Computed values

The (010) facet of TiO2 (#62) (7.5 Å slab) was studied in RPBE, where its theoretical min. direct gap equals 3.296 eV. Experiment gives bulk TiO2 (anatase, I41/amd) a smallest direct gap of 3.5 eV.
Within PET-OMat-S (machine-learned potential), the (110) facet of Pd2BC2 (#139) (8.2 Å slab) is found to have a specific surface energy of 0.81 J m⁻².
Within rSCAN, the (11-20) facet of Al2NP (#160) (3.5 Å slab) (remark: doubtful: it includes the strain energy of another functional's geometry) is found to have a specific surface energy of 0.47 J m⁻².
Within PBE+D3(BJ), Pt3HfSe8 (#10) is found to have an average volume per atom of 21.5 Å³ per atom.
The (010) facet of marcasite-type OsP2 (17.7 Å slab) was studied in revTPSS, where its IP equals 5.49 eV.
Within r2SCAN+SOC, Ti substituting for Sc (site 1 of 2) in Sc3AlN4 (R-3m) (1 in 12) (remark: doubtful: it includes the strain energy of another functional's geometry) is found to have a substitution energy E_sub of 0.46 eV.
The (100) surface of Ag3Sn (Pmmn) (4.8 Å film) was studied in PET-OMAD-S (machine-learned potential), where its specific surface energy equals 0.75 J m⁻².
Zn_Ga in 2H-GaCuO2 (#194) (25% Zn substitution) was studied in PBEsol+U+D3, where its total spin magnetic moment of the cell equals 1 μ_B and its maximum spin magnetic moment on a single atom equals 0.266 μ_B.